Calculated properties

1. cubic Ra2LaPO6 (space group Fm-3m): PET-MAD-S 1.6 (machine-learned potential) bulk modulus 144 GPa
2. tetragonal TiSiC2 (space group P-4m2), at 3 GPa: r2SCANh theoretical band gap 1.50 eV
3. trigonal CdS (space group P3_221): optB86b-vdW (remark: doubtful: the k-points may have missed a band edge, or a crossing of bands) theoretical band gap 0.40 eV [measured: CdS (wurtzite, P63mc): band gap 2.42 eV (at Γ)]
4. MgGa2Te4 (space group I-4): DFT-PBEsol mean electronic relative permittivity 9.280, long-wavelength refractive index (mean over directions) 3.046
5. Na2YBiTe4 (space group P2/m), +2% biaxial strain in the (100) plane: DFT-r2SCAN (remark: without LO-TO splitting) top optical phonon 169 cm⁻¹
6. monoclinic Zn3PCl2I (space group Pm): DFT-PBEsol bulk modulus 30 GPa
7. tetragonal LaAuZn2Ga (space group I4mm): vdW-DF3-opt1 density of states within about 0.2 eV of the Fermi level 0.508 states/eV per atom
8. cubic Ca2Si (space group Fm-3m): DFT-r2SCAN volume 30.7 Å³ per atom